{"compound": "wz-AlN:Mg,Ti with 16.7% Mg and 16.7% Ti as percentages of all cation sites", "system": "(0001)-oriented film at +1% biaxial strain, single Al32Mg8Ti8N48 special quasirandom structure, monodomain", "method": "r2SCAN+rVV10", "remark": "this method missed its lab check", "clamped-film piezoelectric coefficient d33,f along the film normal [pm/V]": 9.84}
{"compound": "wurtzite AlN with Mg on 16.7% of the cation sites and Zr on 16.7% of the cation sites", "system": "(0001) film at -2% biaxial strain, one quasi-random Al32Mg8Zr8N48 cell, single domain", "method": "r2SCAN+rVV10", "remark": "this method missed its lab check", "clamped-film piezoelectric coefficient d33,f along the film normal [pm/V]": 6.36}
{"compound": "polar orthorhombic (Pca21) HfO2", "system": "(101) film at +2% biaxial strain, single domain, axis 1 the long one and 3 along the polarization as counted from fluorite", "method": "r2SCAN meta-GGA", "remark": "not checked against measurements", "clamped-film piezoelectric coefficient d33,f along the film normal [pm/V]": -2.86}
{"compound": "Hf0.5Zr0.5O2:(Al,F) in the polar Pca2₁ phase, 12.5% cation-site Al and 6.25% anion-site F", "system": "stress-free, one Hf14Zr14Al4O60F4 SQS, monodomain, 1 = long axis, 3 = polarization direction with fluorite as the nonpolar reference", "method": "HSE06 hybrid DFT", "remark": "not checked against measurements; a more distorted form of the stress-free polar phase is lower", "piezoelectric strain coefficient d33,f of a laterally clamped film, along c [pm/V]": -6.27}
{"compound": "polar Pca2₁ ZrO2 containing Sr on 3.12% of cation sites together with compensating O-site vacancies on 1.56% of O sites", "system": "film orientation (001), biaxial strain -2%, alloy model: one Zr31SrO63 SQS, domain state: single, tensor axes: 1 = long axis, 3 = P direction from the fluorite reference", "method": "DFT-LDA", "remark": "not checked against measurements; functionals disagree widely", "clamped-film piezoelectric coefficient d33,f along the film normal [pm/V]": -3.36}
{"compound": "wurtzite AlN with Ca on 33.3% of the cation sites and Ta on 16.7% of the cation sites", "system": "stress-free, one quasi-random Al24Ca16Ta8N48 cell, single domain", "method": "DFT (PBEsol)", "remark": "the same calculation in r2SCAN+rVV10 missed its lab check; functionals disagree widely", "piezoelectric strain coefficient d33,f of a laterally clamped film, along c [pm/V]": 19.10}
{"compound": "wz-GaN:Zn,Zr with 16.7% Zn and 16.7% Zr as percentages of all cation sites", "system": "(0001)-oriented film at 0% biaxial strain, single Ga32Zn8Zr8N48 special quasirandom structure, monodomain", "method": "DFT (PBEsol)", "remark": "the same calculation in r2SCAN+rVV10 missed its lab check", "clamped-film piezoelectric coefficient d33,f along the film normal [pm/V]": 7.24}
{"compound": "polar o-HfO2 with 6.25% of the cations replaced by Ti", "system": "film orientation (111), biaxial strain +3%, alloy model: one Hf30Ti2O64 SQS, domain state: single, tensor axes: 1 = long axis, 3 = P direction from the fluorite reference", "method": "r2SCAN+rVV10", "remark": "not checked against measurements; linear only in small strains", "clamped-film piezoelectric coefficient d33,f along the film normal [pm/V]": 0.45}
{"compound": "wz-AlN:Zn,Hf with 16.7% Zn and 16.7% Hf as percentages of all cation sites", "system": "(0001)-oriented film at -2% biaxial strain, single Al32Zn8Hf8N48 special quasirandom structure, monodomain", "method": "DFT-LDA", "remark": "the same calculation in r2SCAN+rVV10 missed its lab check", "clamped-film piezoelectric coefficient d33,f along the film normal [pm/V]": 5.93}
{"compound": "polar Pca2₁ Hf0.5Zr0.5O2 containing Ba on 6.25% of cation sites together with compensating O-site vacancies on 3.12% of O sites", "system": "film orientation (001), biaxial strain -2%, alloy model: one Hf15Zr15Ba2O62 SQS, domain state: single, tensor axes: 1 = long axis, 3 = P direction from the fluorite reference", "method": "DFT-LDA", "remark": "not checked against measurements; functionals disagree widely", "clamped-film piezoelectric coefficient d33,f along the film normal [pm/V]": -3.91}
{"compound": "Mg-doped wurtzite ZnO with Mg on 66.7% of cation sites", "system": "(0001)-oriented film at +1% biaxial strain, single Mg32Zn16O48 special quasirandom structure, monodomain", "method": "r2SCAN meta-GGA", "remark": "the same calculation in r2SCAN+rVV10 missed its lab check", "clamped-film piezoelectric coefficient d33,f along the film normal [pm/V]": 13.23}
{"compound": "Gd-doped wurtzite AlN with Gd on 8.33% of cation sites", "system": "(0001)-oriented film at +1% biaxial strain, single Al44Gd4N48 special quasirandom structure, monodomain", "method": "r2SCAN meta-GGA", "remark": "the same calculation in r2SCAN+rVV10 missed its lab check", "clamped-film piezoelectric coefficient d33,f along the film normal [pm/V]": 5.64}
{"compound": "ZrO2 with vanadium on 12.5% of its cation sites and charge-compensating vacancies on 3.12% of its cation sites, in the polar orthorhombic Pca2_1 phase", "system": "stress-free, one Zr27V4O64 SQS, monodomain, 1 = long axis, 3 = polarization direction with fluorite as the nonpolar reference", "method": "r2SCAN+rVV10", "remark": "not checked against measurements", "piezoelectric strain coefficient d33,f of a laterally clamped film, along c [pm/V]": -4.36}
{"compound": "ZrO2:(Y,Ta) in the polar Pca2₁ phase, on 6.25% and 6.25% of cation sites respectively", "system": "film orientation (001), biaxial strain 0%, alloy model: one Zr28Y2Ta2O64 SQS, domain state: single, tensor axes: 1 = long axis, 3 = P direction from the fluorite reference", "method": "DFT (PBEsol)", "remark": "not checked against measurements", "clamped-film piezoelectric coefficient d33,f along the film normal [pm/V]": -4.44}
{"compound": "polar Pca2₁ Hf0.5Zr0.5O2 containing Gd on 6.25% of cation sites together with compensating O-site vacancies on 1.56% of O sites", "system": "film orientation (001), biaxial strain +1%, alloy model: one Hf15Zr15Gd2O63 SQS, domain state: single, tensor axes: 1 = long axis, 3 = P direction from the fluorite reference", "method": "DFT (PBEsol)", "remark": "not checked against measurements", "clamped-film piezoelectric coefficient d33,f along the film normal [pm/V]": -4.85}
{"compound": "polar Pca2₁ HfO2 containing Sc on 12.5% of cation sites together with compensating O-site vacancies on 3.12% of O sites", "system": "film orientation (111), biaxial strain 0%, alloy model: one Hf28Sc4O62 SQS, domain state: single, tensor axes: 1 = long axis, 3 = P direction from the fluorite reference", "method": "DFT (PBEsol)", "remark": "not checked against measurements", "clamped-film piezoelectric coefficient d33,f along the film normal [pm/V]": -1.75}